Task: estimate the PET-MAD-S 1.6 (machine-learned potential) result for the (100) surface plane of BAlN2 (Pmn21, #31) (4.2 Å film).
Answer: surface energy 1.47 J m⁻²

Task: estimate the DFT-PBE result for the (100) surface of NaAuO2 (C2/m) (8.9 Å film).
Answer: surface energy 0.20 J m⁻²

Q: What does DFT-PBE give for the (10-10) surface plane of NbTa2C3 (P-3m1, #164) (5.4 Å film) (remark: doubtful: it includes the strain energy of another functional's geometry)?
A: The surface energy is 3.37 J m⁻².

Task: estimate the SevenNet-l3i5 (machine-learned potential) result for the (110) surface plane of Mo3Ta3N4 (P4mm, #99) (8.5 Å film).
Answer: surface energy 1.78 J m⁻²

Task: estimate the optB86b-vdW result for the (100) surface plane of CdAg3 (Pnnm, #58) (10.0 Å film) (remark: doubtful: it includes the strain energy of another functional's geometry).
Answer: surface energy 1.06 J m⁻²

Q: What does DFT-PBE give for the (100) surface plane of MnCaSi (P4/nmm, #129) (5.8 Å film) (remark: doubtful: it includes the strain energy of another functional's geometry)?
A: The surface energy is 1.25 J m⁻².

Task: estimate the DFT (LDA) result for the (10-10) surface plane of rubidium graphite (RbC8) (P6/mmm, #191) (12.8 Å film).
Answer: surface energy 3.04 J m⁻²

Task: estimate the BKS (force field) result for the (100) surface plane of rutile-type silicon(IV) oxide (4.2 Å film).
Answer: surface energy 2.90 J m⁻²
In the lab, SiO2 (phase not stated) shows a mean surface energy of 0.307 J/m² (silica).

Task: estimate the DFT-PBE result for the (010) surface plane of GaSc2N3 (Immm, #71) (4.5 Å film).
Answer: surface energy 0.83 J m⁻²

Q: What does DFT-r2SCAN give for the (001) surface plane of chromium monosilicide (CrSi) (P213, #198) (11.4 Å film) (remark: doubtful: it includes the strain energy of another functional's geometry)?
A: The surface energy is 2.28 J m⁻².

Q: What does PET-OMat-S (machine-learned potential) give for the (11-20) surface of PdInSn2 (P-3m1) (8.9 Å film)?
A: The surface energy is 0.45 J m⁻².

Q: What does DFT (LDA) give for the (100) surface plane of aluminum orthoniobate (AlNbO4) (Cmmm, #65) (9.5 Å film)?
A: The surface energy is 2.62 J m⁻².